Relaxed structures from a DFT study of N on O's site next to a vacancy of O in GeO2 (P42/mnm)

They can include metastable forms, forms that only their symmetry keeps from distorting, and reference structures, such as a clean host or a free molecule. Many lattices were held, and may come from another functional. Learned potentials proposed many of the starting structures, and made any amorphous part.

A supercell with the defect (48 Ge, 1 N and 94 O atoms, net moment 1 μB), relaxed in HSE06:
143
Lattice="0 8.8233 8.6103 8.8233 0 -8.6103 0 8.8233 -8.6103" pbc="T T T"
O 7.425 7.497 -14.339
O 7.965 5.269 -12.913
O 7.987 9.66 -12.921
Ge 6.632 11.015 -12.917
Ge 8.821 4.416 -11.48
O 7.469 7.471 -11.476
Ge 4.408 8.826 -11.481
Ge 8.822 8.824 -11.46
O 5.77 10.171 -11.485
O 7.475 11.877 -11.484
Ge 8.82 13.239 -11.481
O 7.962 5.261 -10.04
Ge 6.616 6.62 -10.044
O 5.268 7.974 -10.049
O 3.554 9.682 -10.049
O 7.968 9.678 -10.037
Ge 6.617 11.029 -10.043
O 5.271 12.376 -10.047
O 7.965 14.093 -10.048
O 7.496 3.032 -8.6
O 5.757 5.767 -8.61
O 3.072 7.465 -8.633
O 7.471 7.47 -8.608
Ge 4.405 8.819 -8.614
O 5.761 10.175 -8.61
O 3.068 11.886 -8.61
O 7.471 11.886 -8.61
Ge 4.412 13.235 -8.609
O 5.76 14.579 -8.61
Ge 6.542 2.281 -7.176
O 5.247 3.577 -7.176
O 3.541 5.282 -7.176
O 7.96 5.259 -7.176
Ge 6.61 6.623 -7.176
Ge 2.141 6.682 -7.176
N 0.808 8.015 -7.176
O 5.263 7.973 -7.176
O 3.547 9.672 -7.176
O 7.969 9.678 -7.176
Ge 2.207 11.027 -7.175
Ge 6.615 11.031 -7.176
O 5.266 12.38 -7.175
O 7.975 14.099 -7.176
Ge 6.62 15.44 -7.176
O 5.791 1.328 -5.752
O 7.495 3.032 -5.752
O 3.057 3.066 -5.741
Ge 4.386 4.437 -5.739
O 1.359 5.751 -5.718
O 5.757 5.767 -5.741
O 3.072 7.464 -5.718
O 7.47 7.471 -5.743
Ge 0.082 8.742 -5.692
Ge 4.405 8.82 -5.738
O 1.327 10.222 -5.729
O 5.761 10.175 -5.741
O 3.068 11.886 -5.741
O 7.471 11.886 -5.741
Ge 4.412 13.234 -5.742
O 5.76 14.579 -5.741
O 3.562 0.862 -4.311
O 5.271 3.552 -4.322
O 3.563 5.261 -4.292
O 7.962 5.261 -4.311
Ge 2.224 6.599 -4.296
Ge 6.616 6.62 -4.307
O 0.874 7.949 -4.257
O 5.268 7.974 -4.302
O 3.553 9.682 -4.303
O 7.968 9.678 -4.314
Ge 2.205 11.043 -4.302
Ge 6.617 11.029 -4.308
O 0.855 12.392 -4.302
O 5.271 12.376 -4.303
O 3.562 14.084 -4.304
Ge 2.211 15.436 -4.306
Ge 6.603 15.442 -4.302
O 5.254 16.792 -4.302
O 3.063 3.061 -2.874
Ge 4.425 4.399 -2.87
O 1.357 5.757 -2.862
O 5.763 5.76 -2.874
O 3.066 7.467 -2.862
O 7.469 7.471 -2.876
Ge 4.408 8.826 -2.87
Ge 8.822 8.824 -2.891
O 1.352 10.178 -2.865
O 5.77 10.171 -2.867
O 3.063 11.884 -2.867
O 7.476 11.876 -2.867
Ge 4.425 13.222 -2.871
O 1.356 14.581 -2.879
O 5.763 14.583 -2.867
O 3.066 16.29 -2.879
O 0.874 16.772 -1.484
Ge 2.205 2.22 -1.438
O 0.855 3.569 -1.439
O 3.562 5.261 -1.437
Ge 2.211 6.613 -1.434
Ge 6.603 6.618 -1.438
O 0.855 7.968 -1.426
O 5.254 7.968 -1.439
O 3.562 9.685 -1.43
O 7.987 9.659 -1.431
Ge 2.203 11.031 -1.433
Ge 6.632 11.015 -1.434
O 0.85 12.378 -1.439
O 5.271 12.375 -1.419
O 3.562 14.084 -1.449
Ge 2.224 15.423 -1.445
O 1.327 1.398 -0.012
Ge 0.01 4.419 0.001
O 1.352 5.767 0
O 3.057 7.471 0.001
O 7.425 7.497 -0.012
Ge 0.001 8.822 0.006
Ge 4.405 8.814 0.001
O 1.353 10.176 0.003
O 5.791 10.151 0.011
O 3.057 11.889 0.001
Ge 0.004 13.241 -0.003
Ge 4.386 13.26 -0.003
O 1.359 14.574 -0.023
Ge 0.081 17.566 -0.048
O 0.864 3.571 1.435
O 3.555 5.268 1.435
Ge 2.208 6.615 1.435
O 0.856 7.968 1.435
O 5.252 7.959 1.435
O 3.564 9.687 1.435
Ge 2.201 11.036 1.435
O 0.85 12.383 1.435
Ge 0.009 4.418 2.869
O 1.352 5.767 2.869
O 3.056 7.471 2.869
Ge 0.001 8.822 2.864
Ge 4.405 8.814 2.868
O 1.353 10.176 2.867
Ge 0.003 13.241 2.873
O 0.855 7.968 4.295
Ge 2.203 11.031 4.303
O 0.85 12.378 4.308
O 1.352 10.178 5.735
